{"formula": "amorphous In-Ga mixed oxide with a molar In-to-Ga ratio of 1:5", "case": "O atom (neighbours Ga at 1.83 Å (which has 4 O), Ga at 1.86 Å (4 O), Ga at 1.93 Å (4 O); 2.45 Å from the defect) at interstitial H (charge -1; as H on metal; nearest metals Ga at 1.7 Å, Ga at 1.8 Å, Ga at 2.7 Å, Ga at 3.2 Å and Ga at 3.2 Å)", "xc": "HSE06 on r2SCAN geometries", "remark": "such values missed their lab check; a learned potential made the glass; usually not the lowest form at this charge", "nuclear quadrupole coupling constant C_Q of ¹⁷O [MHz]": 5.74, "electric field gradient asymmetry parameter": 0.68}
{"formula": "amorphous mixed oxide of indium, gallium and zinc in the atomic proportions 1:3:6", "case": "O atom (bonded to 1 Ga and 2 Zn; 2.64 Å from the defect) at interstitial H (charge -1; as a hydroxyl; nearest metals Zn at 2.4 Å, Ga at 2.4 Å, Zn at 2.5 Å, Zn at 2.6 Å and Ga at 2.6 Å)", "xc": "LAK on r2SCAN geometries", "remark": "such values missed their lab check; a learned potential made the glass; metals trap two of the electrons, and in HSE06 such forms are almost never as stable as charge +1; includes a lasting rearrangement of the glass; the sign means little, as η is near 1", "nuclear quadrupole coupling constant C_Q of ¹⁷O [MHz]": -3.20}
{"formula": "amorphous In-Ga mixed oxide with a molar In-to-Ga ratio of 1:2", "case": "O atom (bonded to 2 In and 1 Ga; to 1 In and 2 Ga without the defect; 3.31 Å from the defect) at an O vacancy (charge +2; the missing O was bonded to 3 In and 1 Ga; nearest metals Ga at 2.3 Å, In at 2.3 Å, In at 2.4 Å, In at 2.7 Å and Ga at 2.9 Å)", "xc": "r2SCAN", "remark": "such values missed their lab check; a learned potential made the glass", "nuclear quadrupole coupling constant C_Q of ¹⁷O [MHz]": 2.93, "electric field gradient asymmetry parameter": 0.62}
{"formula": "amorphous mixed oxide of indium, gallium and zinc in the atomic proportions 2:1:3", "case": "O atom (bonded to 2 In and 1 Zn; 3.99 Å from the defect) at an O vacancy (charge 0; the missing O was bonded to 3 In; nearest metals In at 1.9 Å, In at 2.0 Å, In at 2.6 Å, Ga at 2.7 Å and Ga at 3.2 Å)", "xc": "HSE06 on r2SCAN geometries", "remark": "such values missed their lab check; a learned potential made the glass", "nuclear quadrupole coupling constant C_Q of ¹⁷O [MHz]": 4.99}
{"formula": "amorphous Ga-Zn mixed oxide with a molar Ga-to-Zn ratio of 1:2", "case": "O atom (bonded to 1 Ga and 2 Zn; 3.85 Å from the defect) at an O vacancy holding one H (charge -1; as H on metal; the missing O was bonded to 1 Ga and 3 Zn; nearest metals Zn at 1.8 Å, Zn at 1.9 Å, Ga at 2.3 Å, Zn at 2.4 Å and Zn at 3.3 Å)", "xc": "HSE06 on r2SCAN geometries", "remark": "such values missed their lab check; a learned potential made the glass; metals trap two of the electrons, and in HSE06 such forms are almost never as stable as charge +1; includes a lasting rearrangement of the glass", "nuclear quadrupole coupling constant C_Q of ¹⁷O [MHz]": 4.69}
{"formula": "amorphous Ga-Zn mixed oxide with a molar Ga-to-Zn ratio of 2:1", "case": "O atom (bonded to 2 Ga and 1 Zn; 3.97 Å from the defect) at interstitial H (charge +1; as a hydroxyl; nearest metals Zn at 2.3 Å, Ga at 2.4 Å, Ga at 2.9 Å, Zn at 3.0 Å and Ga at 3.1 Å)", "xc": "r2SCAN", "remark": "such values missed their lab check; a learned potential made the glass; includes a lasting rearrangement of the glass", "nuclear quadrupole coupling constant C_Q of ¹⁷O [MHz]": 5.62, "electric field gradient asymmetry parameter": 0.82}
{"formula": "amorphous mixed oxide of indium, gallium and zinc in the atomic proportions 5:1:6", "case": "O atom (bonded to 3 In; 3.95 Å from the defect) at interstitial H (charge -1; as a hydroxyl; nearest metals Zn at 2.4 Å, Zn at 2.4 Å, In at 2.6 Å, In at 2.7 Å and Ga at 3.1 Å)", "xc": "LAK on r2SCAN geometries", "remark": "such values missed their lab check; a learned potential made the glass; it may ionize in a larger cell; metals trap two of the electrons, and in HSE06 such forms are almost never as stable as charge +1", "nuclear quadrupole coupling constant C_Q of ¹⁷O [MHz]": 4.57}
{"formula": "amorphous mixed oxide of indium, gallium and zinc in the atomic proportions 10:1:1", "case": "O atom (bonded to 3 In and 1 Ga; 3.67 Å from the defect) at two interstitial H from a split H2 (charge 0; as one H on metal and a hydroxyl; the metals nearest to either H are In at 1.9 Å, In at 2.0 Å, In at 2.5 Å, In at 2.6 Å and In at 2.7 Å)", "xc": "LAK on r2SCAN geometries", "remark": "such values missed their lab check; a learned potential made the glass", "nuclear quadrupole coupling constant C_Q of ¹⁷O [MHz]": -1.90}
{"formula": "amorphous In2O3", "case": "O atom (neighbours In at 2.09 Å (which has 6 O), In at 2.12 Å (6 O), In at 2.19 Å (5 O); 3.82 Å from the defect) at interstitial H (charge -1; as H on metal; nearest metals In at 1.9 Å, In at 2.1 Å, In at 2.9 Å, In at 3.3 Å and In at 3.4 Å)", "xc": "r2SCAN", "remark": "such values missed their lab check; a learned potential made the glass; usually not the lowest form at this charge", "nuclear quadrupole coupling constant C_Q of ¹⁷O [MHz]": 3.92, "electric field gradient asymmetry parameter": 0.58}
{"formula": "amorphous mixed oxide of indium, gallium and zinc in the atomic proportions 1:2:1", "case": "O atom (bonded to 2 In and 2 Zn at 2.04 to 2.22 Å), melt-quench model no. 6, without defects", "xc": "HSE06 on r2SCAN geometries", "remark": "such values missed their lab check; a learned potential made the glass; the sign means little, as η is near 1", "nuclear quadrupole coupling constant C_Q of ¹⁷O [MHz]": -2.13}
{"formula": "amorphous mixed oxide of indium, gallium and zinc in the atomic proportions 2:3:1", "case": "O atom (bonded to 2 In and 1 Ga at 1.86 to 2.09 Å), melt-quench model no. 5, without defects", "xc": "r2SCAN", "remark": "such values missed their lab check; a learned potential made the glass", "nuclear quadrupole coupling constant C_Q of ¹⁷O [MHz]": 5.83, "electric field gradient asymmetry parameter": 0.37}
{"formula": "amorphous In-Zn mixed oxide with a molar In-to-Zn ratio of 5:1", "case": "O atom (bonded to 3 In and 1 Zn; 3.34 Å from the defect) at an O vacancy (charge +2; the missing O was bonded to 2 In and 2 Zn; nearest metals Zn at 2.3 Å, In at 2.4 Å, In at 2.4 Å, Zn at 2.7 Å and In at 3.8 Å)", "xc": "LAK on r2SCAN geometries", "remark": "such values missed their lab check; a learned potential made the glass", "nuclear quadrupole coupling constant C_Q of ¹⁷O [MHz]": -1.67}
{"formula": "amorphous Ga-Zn mixed oxide with a molar Ga-to-Zn ratio of 1:1", "case": "O atom (bonded to 3 Ga at 1.86 to 2.03 Å), melt-quench model no. 3, without defects", "xc": "HSE06 on r2SCAN geometries", "remark": "such values missed their lab check; a learned potential made the glass", "nuclear quadrupole coupling constant C_Q of ¹⁷O [MHz]": 5.79}
{"formula": "amorphous In-Zn mixed oxide with a molar In-to-Zn ratio of 1:1", "case": "O atom (bonded to 4 In; 2.40 Å from the defect) at an O vacancy (charge +2; the missing O was bonded to 4 In; nearest metals In at 2.2 Å, In at 2.3 Å, In at 2.4 Å, In at 2.8 Å and Zn at 3.2 Å)", "xc": "LAK on r2SCAN geometries", "remark": "such values missed their lab check; a learned potential made the glass", "nuclear quadrupole coupling constant C_Q of ¹⁷O [MHz]": 0.73}
{"formula": "amorphous In-Ga oxide (In:Ga = 3:1)", "case": "O atom (bonded to 2 In and 1 Ga; 3.63 Å from the defect) at an O vacancy holding two H (charge +2; as one H on metal and a hydroxyl; the missing O was bonded to 3 In and 1 Ga; nearest metals Ga at 2.0 Å, In at 2.1 Å, In at 2.2 Å, In at 2.4 Å and In at 3.6 Å)", "xc": "LAK on r2SCAN geometries", "remark": "such values missed their lab check; a learned potential made the glass", "nuclear quadrupole coupling constant C_Q of ¹⁷O [MHz]": 5.37}
{"formula": "amorphous Ga-Zn oxide (Ga:Zn = 5:1)", "case": "O atom (bonded to 3 Ga; 3.68 Å from the defect) at interstitial H (charge -1; as a hydroxyl; nearest metals Zn at 2.5 Å, Ga at 2.5 Å, Ga at 2.5 Å, Ga at 2.6 Å and Ga at 2.8 Å)", "xc": "LAK on r2SCAN geometries", "remark": "such values missed their lab check; a learned potential made the glass; metals trap two of the electrons; includes a lasting rearrangement of the glass", "nuclear quadrupole coupling constant C_Q of ¹⁷O [MHz]": 5.33}
{"formula": "amorphous In-Ga-Zn oxide (In:Ga:Zn = 3:2:1)", "case": "O atom (bonded to 2 In and 1 Ga; 3.06 Å from the defect) at an O vacancy (charge 0; the missing O was bonded to 4 In; nearest metals In at 1.7 Å, In at 2.1 Å, In at 2.1 Å, In at 2.3 Å and Ga at 3.3 Å)", "xc": "LAK on r2SCAN geometries", "remark": "such values missed their lab check; a learned potential made the glass", "nuclear quadrupole coupling constant C_Q of ¹⁷O [MHz]": 4.44}
{"formula": "amorphous In-Zn mixed oxide with a molar In-to-Zn ratio of 2:1", "case": "O atom (bonded to 1 In and 2 Zn at 1.91 to 2.30 Å), melt-quench model no. 5, without defects", "xc": "r2SCAN", "remark": "such values missed their lab check; a learned potential made the glass", "nuclear quadrupole coupling constant C_Q of ¹⁷O [MHz]": 4.50, "electric field gradient asymmetry parameter": 0.33}
{"formula": "amorphous In-Ga mixed oxide with a molar In-to-Ga ratio of 2:1", "case": "O atom (bonded to 2 In and 2 Ga; 3.63 Å from the defect) at an O vacancy holding one H (charge -1; as H on metal; the missing O was bonded to 2 In and 1 Ga; nearest metals Ga at 1.5 Å, In at 2.0 Å, In at 2.6 Å, In at 3.2 Å and Ga at 3.2 Å)", "xc": "LAK on r2SCAN geometries", "remark": "such values missed their lab check; a learned potential made the glass; it may ionize in a larger cell; metals trap two of the electrons, and in HSE06 such forms are almost never as stable as charge +1; the sign means little, as η is near 1", "nuclear quadrupole coupling constant C_Q of ¹⁷O [MHz]": -1.98}
{"formula": "amorphous InGaZnO4", "case": "O atom (bonded to 1 In and 3 Zn; 2.80 Å from the defect) at an O vacancy holding one H (charge -1; as H on metal; the missing O was bonded to 3 In and 1 Zn; nearest metals In at 1.7 Å, Zn at 1.7 Å, In at 2.1 Å, In at 2.5 Å and Ga at 3.6 Å)", "xc": "r2SCAN", "remark": "such values missed their lab check; a learned potential made the glass; it may ionize in a larger cell; metals trap two of the electrons, and in HSE06 such forms are almost never as stable as charge +1", "nuclear quadrupole coupling constant C_Q of ¹⁷O [MHz]": 3.11, "electric field gradient asymmetry parameter": 0.64}
{"formula": "amorphous mixed oxide of indium, gallium and zinc in the atomic proportions 4:1:1", "case": "O atom (bonded to 3 In and 1 Ga; 2.81 Å from the defect) at an O vacancy holding one H (charge -1; as H on metal; the missing O was bonded to 3 In; nearest metals In at 2.0 Å, In at 2.1 Å, In at 2.3 Å, In at 3.1 Å and In at 3.3 Å)", "xc": "r2SCAN", "remark": "such values missed their lab check; a learned potential made the glass; metals trap two of the electrons, and in HSE06 such forms are almost never as stable as charge +1; includes a lasting rearrangement of the glass; the sign means little, as η is near 1", "nuclear quadrupole coupling constant C_Q of ¹⁷O [MHz]": -2.29, "electric field gradient asymmetry parameter": 0.93}
{"formula": "amorphous mixed oxide of indium, gallium and zinc in the atomic proportions 1:4:1", "case": "O atom (bonded to 2 Ga and 1 Zn; 3.02 Å from the defect) at an O vacancy (charge 0; the missing O was bonded to 1 In and 2 Ga; nearest metals Ga at 1.8 Å, In at 1.8 Å, Ga at 2.6 Å, Ga at 3.3 Å and Ga at 3.3 Å)", "xc": "r2SCAN", "remark": "such values missed their lab check; a learned potential made the glass", "nuclear quadrupole coupling constant C_Q of ¹⁷O [MHz]": 4.43, "electric field gradient asymmetry parameter": 0.64}
{"formula": "amorphous Ga-Zn mixed oxide with a molar Ga-to-Zn ratio of 1:5", "case": "O atom (bonded to 4 Zn; to 5 Zn without the defect; 3.63 Å from the defect) at interstitial H (charge -1; as a hydroxyl; nearest metals Zn at 2.3 Å, Zn at 2.3 Å, Ga at 2.4 Å, Zn at 2.4 Å and Zn at 2.6 Å)", "xc": "r2SCAN", "remark": "such values missed their lab check; a learned potential made the glass; it may ionize in a larger cell; metals trap two of the electrons, and in HSE06 such forms are almost never as stable as charge +1", "nuclear quadrupole coupling constant C_Q of ¹⁷O [MHz]": -2.54, "electric field gradient asymmetry parameter": 0.82}
{"formula": "amorphous mixed oxide of indium, gallium and zinc in the atomic proportions 5:1:3", "case": "O atom (bonded to 2 In and 2 Zn at 1.99 to 2.27 Å) (the lower in coupling of 2 such), melt-quench model no. 5, without defects", "xc": "r2SCAN", "remark": "such values missed their lab check; a learned potential made the glass", "nuclear quadrupole coupling constant C_Q of ¹⁷O [MHz]": -1.52, "electric field gradient asymmetry parameter": 0.64}
{"formula": "amorphous In-Ga mixed oxide with a molar In-to-Ga ratio of 1:1", "case": "O atom (bonded to 2 In and 2 Ga; 3.71 Å from the defect) at an O vacancy holding one H (charge -1; as H on metal; the missing O was bonded to 3 In and 1 Ga; nearest metals In at 1.6 Å, Ga at 1.7 Å, In at 2.4 Å, In at 2.4 Å and Ga at 3.6 Å)", "xc": "HSE06 on r2SCAN geometries", "remark": "such values missed their lab check; a learned potential made the glass; metals trap two of the electrons, and in HSE06 such forms are almost never as stable as charge +1", "nuclear quadrupole coupling constant C_Q of ¹⁷O [MHz]": 3.34}
{"formula": "amorphous In-Ga-Zn oxide (In:Ga:Zn = 1:3:2)", "case": "O atom (bonded to 2 Ga and 2 Zn; to 1 Ga and 2 Zn without the defect; 2.85 Å from the defect) at an O vacancy holding one H (charge -1; as H on metal; the missing O was bonded to 2 Ga and 2 Zn; nearest metals Ga at 1.8 Å, Zn at 2.2 Å, Ga at 2.4 Å, Zn at 3.3 Å and Ga at 3.6 Å)", "xc": "r2SCAN", "remark": "such values missed their lab check; a learned potential made the glass; metals trap two of the electrons, and in HSE06 such forms are almost never as stable as charge +1", "nuclear quadrupole coupling constant C_Q of ¹⁷O [MHz]": 1.21, "electric field gradient asymmetry parameter": 0.81}
{"formula": "amorphous mixed oxide of indium, gallium and zinc in the atomic proportions 2:1:2", "case": "O atom (bonded to 2 In and 1 Ga; 2.58 Å from the defect) at interstitial H (charge -1; as H on metal; nearest metals Zn at 1.6 Å, Ga at 1.8 Å, In at 2.8 Å, In at 3.1 Å and In at 3.3 Å)", "xc": "r2SCAN", "remark": "such values missed their lab check; a learned potential made the glass; usually not the lowest form at this charge", "nuclear quadrupole coupling constant C_Q of ¹⁷O [MHz]": 5.55, "electric field gradient asymmetry parameter": 0.35}
{"formula": "amorphous In-Zn mixed oxide with a molar In-to-Zn ratio of 1:2", "case": "O atom (bonded to 4 Zn; to 1 In and 4 Zn without the defect; 2.50 Å from the defect) at an O vacancy (charge +2; the missing O was bonded to 3 Zn; nearest metals Zn at 2.1 Å, Zn at 2.2 Å, Zn at 2.8 Å, Zn at 2.8 Å and Zn at 3.2 Å)", "xc": "HSE06 on r2SCAN geometries", "remark": "such values missed their lab check; a learned potential made the glass", "nuclear quadrupole coupling constant C_Q of ¹⁷O [MHz]": -1.90}